DFT results

Within PBE+D3(BJ), ZnGa2S4 [R-3m] is found to have a directional harmonic mean hole mass ⟨1/m<sub>h</sub>*⟩⁻¹ of 0.854 m0.
Ba<sub>2</sub>CaPbZr<sub>4</sub>O<sub>12</sub> [I4/mmm, #139] was studied in GGA-PBE (remark: doubtful), where its directional harmonic mean hole mass ⟨1/m<sub>h</sub>*⟩⁻¹ equals 1.327 m0.
Hf3S4Se2 [Cm] was studied in r²SCAN, where its directional harmonic mean hole mass ⟨1/m<sub>h</sub>*⟩⁻¹ equals 0.403 m0.
alpha-quartz GeO<sub>2</sub> [P3<sub>2</sub>21, #154] was studied in WC (remark: doubtful), where its directional harmonic mean hole mass ⟨1/m<sub>h</sub>*⟩⁻¹ equals 4.573 m0.
Within PBE+D3(BJ), S [P3<sub>2</sub>21, #154] is found to have a directional harmonic mean hole mass ⟨1/m<sub>h</sub>*⟩⁻¹ of 0.761 m0.
Pb<sub>6</sub>S<sub>3</sub>Se<sub>2</sub>Te [C2/m, #12] was studied in GGA-PBE (remark: doubtful), where its directional harmonic mean hole mass ⟨1/m<sub>h</sub>*⟩⁻¹ equals 0.105 m0.
Within RPBE, ZnCdSnO<sub>4</sub> [Pmc2<sub>1</sub>, #26] is found to have a directional harmonic mean hole mass ⟨1/m<sub>h</sub>*⟩⁻¹ of 1.849 m0.
Within WC, Pb<sub>3</sub>HfZrTiO<sub>9</sub> [P3m1, #156] is found to have a directional harmonic mean hole mass ⟨1/m<sub>h</sub>*⟩⁻¹ of 0.680 m0.